Calculated properties

Bi7Ni2Fe3O18 in P3, no. 143
functional: r²SCAN+U
largest atomic moment: 3.92 μB
magnetisation: 0.00 T
lead of parallel spins over the best other order: -131 meV per magnetic atom

antimony selenoiodide in P3m1, no. 156
functional: r²SCAN+rVV10
lowest optical vibration at Γ: 67 cm⁻¹
highest vibration at Γ, with the longitudinal shift: 202 cm⁻¹
mean frequency of the polar vibrations: 73 cm⁻¹

Sn2PS in P4/mmm, no. 123
functional: r2SCAN meta-GGA
density: 5.47 g/cm³
states at Fermi level: 0.363 per eV per atom

NaTlCl4 in P4/nbm, no. 125
functional: r2SCAN meta-GGA
remark: without LO-TO splitting
highest zone-center phonon: 291 cm⁻¹

Sr2GaN2I in R-3m
functional: r2SCAN meta-GGA
electronic permittivity by r2SCAN: 4.17

NaCuZrS3 in Cmcm, no. 63
functional: r2SCAN meta-GGA
holes' distance to the next band at their edge: 0.27 eV
electrons' least distance to the next band, among the states near their edge: 0.00 eV
holes' least distance to the next band, among the states near their edge: 0.21 eV
mean mass of the heavier carrier: 0.82 mₑ

CsCl-type YAl
functional: linear response in PBEsol
electron-phonon coupling λ: 0.21

ScPtZn in Pnma, no. 62
functional: r²SCAN+rVV10, for the best-conducting or the mean polarisation
remark: above a zero of ε1 at 3.43 eV that is too damped to count
energy of the lowest plasmon for the best-conducting or the mean polarisation: 12.74 eV